DFT results

α-cristobalite SiO2(101) slab bearing 4.9 single silanols (≡Si-OH) per square nanometer of surface, band of the Hf-O stretch of OH bonded to Hf (mixed with the Hf-O stretch of O bonded to two Hf; skeletal bend at Hf bonded to five O; one mode per cell) at the reacting site after the step Hf-O-H* + HfCl4 → Hf-O-HfCl3* + HCl (earlier: HfCl4 binds at O-H and loses Cl as HCl, then H2O replaces the grafted group's Cl with OH, releasing HCl (three times)), 1.6 nm² cell by r2SCAN+rVV10 (remark: not checked against measurements; the product may have lower forms) -> infrared intensity (per cell, field normal to the surface) 5.3 km/mol
otherwise H-covered Si(110), band of the Sb-H stretch of SbH2 bonded to Si (2 modes per cell) at the reacting site after the step SbH3(g) → SbH2* + H* (at two bonded surface atoms (bare Si and bare Si)), 1.3 nm² cell by r2SCAN+rVV10 (remark: not checked against measurements; this method's intensities are noisy on Si and Ge, and weak ones by twofold or more; the product may have lower forms) -> infrared intensity (per cell, field normal to the surface) 27 km/mol
β-Si3N4(0001) surface terminated with 6.0 NH2 and 6.0 NH per nm², band of the C-H stretch of CH2 bonded to C and N (the higher in wavenumber of 2 such; 2 modes per cell) at the reacting site after the step N-H* + Hf(NEtMe)4 → N-Hf(NEtMe)3* + HNEtMe, 1.5 nm² cell by rev-vdW-DF2 (remark: not checked against measurements; the product may have lower forms) -> infrared intensity (per cell, field normal to the surface) 5.4 km/mol